Computed values

Task: estimate the HSE06+D3(BJ) result for CuZrF6 (space group R-3).
Answer: net spin moment 0.12 Bohr magnetons per atom

Q: What does rVV10 give for indium monoselenide (space group C2/m, No. 12) (-2% uniaxial strain along [100]) (remark: doubtful: it relaxed to a cell whose proportions differ from the given one's by over 8%)?
A: The total energy per atom referenced to zero strain is 2.106 meV atom⁻¹ and the uniaxial stress (+ tensile, − compressive) is -1.173 GPa.

Task: estimate the evGW@r2SCAN result for ZrSeTe (space group I2_12_12_1, No. 24).
Answer: computed smallest valence-to-conduction band gap at the same k-point 2.891 eV and median of the energy distribution of optical transitions 5.353 eV

Q: What does PET-OMat-S (machine-learned potential) give for Cs2IrF5 (space group P4/mmm)?
A: The incompressibility is 22 GPa.

Task: estimate the r2SCAN+rVV10 result for Ni5GeS2 (space group I4/mmm, No. 139).
Answer: computed bandgap 0.00 eV

Task: estimate the r2SCAN+D3(BJ) result for Cs2InF5 (space group P4/mmm, No. 123).
Answer: m_e* 0.61 m_e

Task: estimate the PBEsol result for SnZrO3 (space group P4mm, No. 99) (+1% uniaxial strain along [110]).
Answer: V/N 14.2 Å^3/atom

Q: What does HSEsol give for W5Mo3 (space group P4/mmm, No. 123)?
A: The computed bandgap is 0.00 eV.

Task: estimate the HSE06 result for Ca2CrO4 (space group I4/mmm, No. 139) (spins alternating (001) planes).
Answer: net spin moment 0.00 Bohr magnetons per atom

Task: estimate the r²SCAN result for K7Au5Sb4O16 (space group P2, No. 3).
Answer: V/N 15.8 Å^3/atom

Q: What does MACE-MPA-0 (machine-learned potential) give for Ag2P2S7 (space group C2/m, No. 12)?
A: The V/N is 23.9 Å^3/atom.

Task: estimate the PBEsol result for Pd2AuCuSn4 (space group P-3m1, No. 164).
Answer: density of states N(E) averaged over approximately E_F ± 0.4 eV 0.353 states/eV per atom